Compound	System	Method	Remark	Result
Ti-doped In2O3 (Ia-3, 6.25% of In sites substituted, 1.9×10²¹ cm⁻³)	periodic supercell, dopant charge state q = 0, site next to 6 O, undoped r2SCAN cell parameters, site point group 2, SOC not included	TASK on r2SCAN geometries	not checked against measurements; another form is close in energy, and other methods may prefer it; dopant states pin the Fermi level, so the carrier count is an estimate	Fermi level above the conduction band edge (undoped host with as many electrons in rigid bands) 1.422 eV; density of states at the Fermi level (undoped host with as many electrons in rigid bands) 2.1e+21 per eV per cm³
zinc-blende SiC (3C, F-43m) containing 7.6×10²⁰ N atoms/cm³ in place of 1.56% of the C atoms	without spin-orbit coupling, periodic arrangement of neutral dopant atoms, undoped bulk r2SCAN cell dimensions	r2SCAN	not checked against measurements	Fermi level above the conduction band edge 0.412 eV
InAs (F-43m) with Se on 1.56% of the As sites (2.8×10²⁰ cm⁻³)	periodic array of neutral dopants, at the undoped r2SCAN+rVV10 lattice, no spin-orbit coupling	LAK on r2SCAN geometries	not checked against measurements	Fermi level above the conduction band edge (undoped host with as many electrons in rigid bands) 1.073 eV; density of states at the Fermi level (undoped host with as many electrons in rigid bands) 1.8e+21 per eV per cm³
SnO2 (P42/mnm) doped on the Sn site at an atomic ratio W/(W + Sn) = 2.08% (5.7×10²⁰ cm⁻³)	without spin-orbit coupling, periodic arrangement of neutral dopant atoms, undoped bulk r2SCAN cell dimensions	r2SCAN	not checked against measurements	Fermi level above the conduction band edge (undoped host with as many electrons in jellium) 0.900 eV
β-Ga2O3 (C2/m) with F on 2.78% of the O sites (1.6×10²¹ cm⁻³)	periodic array of neutral dopants, site beside 3 Ga (1 of them tetrahedral), at the undoped r2SCAN lattice, site symmetry m, no spin-orbit coupling	TASK on r2SCAN geometries	not checked against measurements; another form is close in energy, and other methods may prefer it	Fermi level above the conduction band edge 1.269 eV
GaAs (F-43m) with Sn on 6.25% of the Ga sites (1.4×10²¹ cm⁻³)	periodic array of neutral dopants, at the undoped r2SCAN lattice, no spin-orbit coupling	LAK on r2SCAN geometries	not checked against measurements; the Fermi level is uncertain; the sampled k-points may miss some valleys	Fermi level above the conduction band edge 0.664 eV
P-4m2 Si3Ge with 2.5×10²⁰ Bi atoms/cm³ occupying 0.694% of the Si positions	ordered alloy, periodic array of neutral dopants, site beside 2 Si and 2 Ge, at the undoped r2SCAN lattice, site symmetry mm2, no spin-orbit coupling	r2SCAN	not checked against measurements; another form is close in energy, and other methods may prefer it	Fermi level above the conduction band edge (undoped host with as many electrons in rigid bands) 0.253 eV; density of states at the Fermi level (undoped host with as many electrons in rigid bands) 2.5e+21 per eV per cm³
Te-doped InP (F-43m, 7.3×10²⁰ cm⁻³, 3.7% of P sites substituted)	periodic dopant array, charge state q = 0, cell fixed to the undoped r2SCAN+rVV10 lattice, no SOC	TASK on r2SCAN geometries	not checked against measurements	Fermi level above the conduction band edge (undoped host with as many electrons in rigid bands) 0.762 eV; density of states at the Fermi level (undoped host with as many electrons in rigid bands) 4.3e+21 per eV per cm³
Si3Ge (P-4m2) with P on 1.56% of the Ge sites (1.9×10²⁰ cm⁻³)	ordered alloy, periodic array of neutral dopants, at the undoped r2SCAN lattice, no spin-orbit coupling	LAK on r2SCAN geometries	not checked against measurements; the sampled k-points may miss some valleys	Fermi level above the conduction band edge 0.202 eV
zinc-blende SiC (3C, F-43m) containing 7.6×10²⁰ As atoms/cm³ in place of 1.56% of the C atoms	without spin-orbit coupling, periodic arrangement of neutral dopant atoms, undoped bulk r2SCAN cell dimensions	LAK on r2SCAN geometries	not checked against measurements	Fermi level above the conduction band edge (undoped host with as many electrons in rigid bands) 0.410 eV; density of states at the Fermi level (undoped host with as many electrons in rigid bands) 3e+21 per eV per cm³
zinc-blende SiC (3C, F-43m) containing 4.5×10²⁰ As atoms/cm³ in place of 0.926% of the Si atoms	without spin-orbit coupling, periodic arrangement of neutral dopant atoms, undoped bulk r2SCAN cell dimensions	r2SCAN	not checked against measurements	Fermi level above the conduction band edge (undoped host with as many electrons in jellium) 0.305 eV
Cl-substituted β-Ga2O3 (C2/m, Cl on O sites, Cl/(Cl+O) = 5.56 at.%, 3.2×10²¹ cm⁻³)	periodic array of neutral dopants, site beside 3 Ga (1 of them tetrahedral), at the undoped r2SCAN lattice, no spin-orbit coupling	HSE06 on r2SCAN geometries	not checked against measurements	Fermi level above the conduction band edge 1.931 eV
SnO2 (P42/mnm) with H on 2.08% of the O sites (1.1×10²¹ cm⁻³)	periodic array of neutral dopants, at the undoped r2SCAN lattice, no spin-orbit coupling	r2SCAN	not checked against measurements; the Fermi level is uncertain	Fermi level above the conduction band edge 0.924 eV
hexagonal SiC (4H, P6₃mc) with 3.0×10²¹ As atoms/cm³ occupying 6.25% of the Si positions	ordered neutral k-site dopants, 4 C neighbors, undoped-host lattice (r2SCAN), site sym. 3m, w/o SOC	LAK on r2SCAN geometries	not checked against measurements; another form is close in energy, and other methods may prefer it	Fermi level above the conduction band edge (undoped host with as many electrons in jellium) 0.541 eV
InGaZnO4 (R3m) containing 3.1×10²¹ cm⁻³ of Si_Zn defects (25% of Zn sites)	Ga and Zn ordered into separate layers, periodic impurities in the neutral charge state, lattice vectors from r2SCAN before doping, SOC off	LAK on r2SCAN geometries	not checked against measurements; the Fermi level is uncertain	Fermi level above the conduction band edge 2.534 eV
ZnO:H (P63mc, [H] = 2.6×10²¹ cm⁻³, 6.25% of O sites)	without spin-orbit coupling, r2SCAN cell size and shape kept as before doping, periodically spaced neutral dopants, local point group 3m	LAK on r2SCAN geometries	not checked against measurements; another form is close in energy, and other methods may prefer it; the Fermi level is uncertain	Fermi level above the conduction band edge 1.095 eV
hydrogen-doped P6₃mc ZnO with 2.08% substitution on the oxygen sublattice (8.8×10²⁰ dopant atoms/cm³)	without spin-orbit coupling, r2SCAN cell size and shape kept as before doping, periodically spaced neutral dopants, local point group 3m	TASK on r2SCAN geometries	not checked against measurements; another form is close in energy, and other methods may prefer it	Fermi level above the conduction band edge 0.840 eV
GaAs (F-43m) at 6.25% Se occupancy of the As site (1.4×10²¹ Se atoms per cm³)	without spin-orbit coupling, periodic arrangement of neutral dopant atoms, undoped bulk r2SCAN cell dimensions	LAK on r2SCAN geometries	not checked against measurements; the Fermi level is uncertain; the sampled k-points may miss some valleys	Fermi level above the conduction band edge 0.755 eV
ZnO (P63mc) with B on 6.25% of the Zn sites (2.6×10²¹ cm⁻³)	periodic array of neutral dopants, at the undoped r2SCAN lattice, no spin-orbit coupling	TASK on r2SCAN geometries	not checked against measurements	Fermi level above the conduction band edge (undoped host with as many electrons in jellium) 1.741 eV
zinc-blende SiC (3C, F-43m) containing 4.5×10²⁰ Bi atoms/cm³ in place of 0.926% of the Si atoms	without spin-orbit coupling, periodic arrangement of neutral dopant atoms, undoped bulk r2SCAN cell dimensions	LAK on r2SCAN geometries	not checked against measurements	Fermi level above the conduction band edge 0.293 eV
P-4m2 Si3Ge with 7.5×10²⁰ As atoms/cm³ occupying 2.08% of the Si positions	ordered alloy, periodic array of neutral dopants, site beside 2 Si and 2 Ge, at the undoped r2SCAN lattice, site symmetry mm2, no spin-orbit coupling	LAK on r2SCAN geometries	not checked against measurements; another form is close in energy, and other methods may prefer it; the sampled k-points may miss some valleys	Fermi level above the conduction band edge 0.328 eV
In2O3 (Ia-3) with Ge on 6.25% of the In sites (1.9×10²¹ cm⁻³)	periodic array of neutral dopants, site beside 6 O, at the undoped r2SCAN lattice, site symmetry -3, no spin-orbit coupling	TASK on r2SCAN geometries	not checked against measurements; another form is close in energy, and other methods may prefer it	Fermi level above the conduction band edge (undoped host with as many electrons in rigid bands) 1.593 eV; density of states at the Fermi level (undoped host with as many electrons in rigid bands) 2.4e+21 per eV per cm³
cubic SiC (3C, F-43m) with 6.25% of the carbon atoms replaced by nitrogen (3.0×10²¹ cm⁻³)	without spin-orbit coupling, periodic arrangement of neutral dopant atoms, undoped bulk r2SCAN cell dimensions	r2SCAN	not checked against measurements; the Fermi level is uncertain	Fermi level above the conduction band edge 0.945 eV
4H-SiC (P63mc) doped with 7.6×10²⁰ cm⁻³ Sb (1.56% of the Si sublattice)	ordered neutral h-site dopants, 4 C neighbors, undoped-host lattice (r2SCAN), site sym. 3m, w/o SOC	HSE06 on r2SCAN geometries	not checked against measurements; another form is close in energy, and other methods may prefer it	Fermi level above the conduction band edge (undoped host with as many electrons in jellium) 0.291 eV
Si3Ge (P-4m2) with Bi on 2.08% of the Si sites (7.5×10²⁰ cm⁻³)	ordered alloy, periodic array of neutral dopants, site beside 2 Si and 2 Ge, at the undoped r2SCAN lattice, site symmetry mm2, no spin-orbit coupling	HSE06 on r2SCAN geometries	not checked against measurements; another form is close in energy, and other methods may prefer it	Fermi level above the conduction band edge (undoped host with as many electrons in rigid bands) 0.404 eV; density of states at the Fermi level (undoped host with as many electrons in rigid bands) 4.1e+21 per eV per cm³
ZnO (P63mc) with Sb on 2.08% of the Zn sites (8.8×10²⁰ cm⁻³)	periodic array of neutral dopants, at the undoped r2SCAN lattice, site symmetry 3m, no spin-orbit coupling	LAK on r2SCAN geometries	not checked against measurements; another form is close in energy, and other methods may prefer it	Fermi level above the conduction band edge (undoped host with as many electrons in rigid bands) 1.024 eV; density of states at the Fermi level (undoped host with as many electrons in rigid bands) 1.7e+21 per eV per cm³
crystalline germanium (Fd-3m) with 2.0×10²⁰ cm⁻³ of antimony impurities occupying 0.463% of the lattice sites	periodic dopants in the neutral charge state, undoped r2SCAN lattice vectors, spin-orbit effects omitted, bottom of the conduction band taken at L	r2SCAN	not checked against measurements; the sampled k-points may miss some valleys	Fermi level above the conduction band edge (undoped host with as many electrons in jellium) 0.211 eV
ZnO (P63mc) with Zr on 1.39% of the Zn sites (5.9×10²⁰ cm⁻³)	periodic array of neutral dopants, at the undoped r2SCAN lattice, no spin-orbit coupling	r2SCAN	not checked against measurements	Fermi level above the conduction band edge (undoped host with as many electrons in jellium) 1.222 eV
hexagonal SiC (4H, P6₃mc) with 1.3×10²¹ P atoms/cm³ occupying 2.78% of the Si positions	ordered neutral k-site dopants, 4 C neighbors, undoped-host lattice (r2SCAN), site sym. 3m, w/o SOC	r2SCAN	not checked against measurements; another form is close in energy, and other methods may prefer it	Fermi level above the conduction band edge (undoped host with as many electrons in jellium) 0.379 eV
SnO2 (P42/mnm) doped on the Sn site at an atomic ratio W/(W + Sn) = 3.12% (8.6×10²⁰ cm⁻³)	without spin-orbit coupling, periodic arrangement of neutral dopant atoms, undoped bulk r2SCAN cell dimensions	r2SCAN	not checked against measurements	Fermi level above the conduction band edge (undoped host with as many electrons in rigid bands) 1.115 eV; density of states at the Fermi level (undoped host with as many electrons in rigid bands) 1.5e+21 per eV per cm³
InGaZnO4 (R3m) with Ge on 25% of the Ga sites (3.1×10²¹ cm⁻³)	crystal with Ga and Zn in separate layers, periodic array of neutral dopants, at the undoped r2SCAN lattice, no spin-orbit coupling	r2SCAN	not checked against measurements	Fermi level above the conduction band edge (undoped host with as many electrons in rigid bands) 1.979 eV; density of states at the Fermi level (undoped host with as many electrons in rigid bands) 3.4e+21 per eV per cm³
ZnO (P63mc) with Ge on 2.78% of the Zn sites (1.2×10²¹ cm⁻³)	periodic array of neutral dopants, at the undoped r2SCAN lattice, no spin-orbit coupling	r2SCAN	not checked against measurements; the Fermi level is uncertain	Fermi level above the conduction band edge 1.674 eV